DFT results

* Y3AsS3 (No. 214): r2SCAN meta-GGA formation enthalpy -2.23 eV atom⁻¹
* NaCa2MgCo3Si3 (No. 129): r²SCAN+rVV10 formation enthalpy -0.40 eV atom⁻¹
* Ti2GeO6 (No. 136): r2SCAN meta-GGA formation enthalpy -2.79 eV atom⁻¹
* RbNa6Zn8InF24 (No. 146): r²SCAN+rVV10 formation enthalpy -2.73 eV atom⁻¹
* V2O5 (No. 176): r²SCAN+D4 formation enthalpy -2.47 eV atom⁻¹; vs expt.: V2O5 (Pmmn): formation enthalpy = -373 kcal/mol (298 K)
* ZnTiO3 (No. 12): HSE06 hybrid DFT formation enthalpy -2.49 eV atom⁻¹; vs expt.: ZnTiO3 (R-3): formation enthalpy = -309.1 kcal/mol, or -2.681 eV/atom (298 K)
* Nb10S16F3 (P3m1): r²SCAN+rVV10 formation enthalpy -1.54 eV atom⁻¹
* ZnSnTeO6 (No. 149): r2SCAN meta-GGA formation enthalpy -1.40 eV atom⁻¹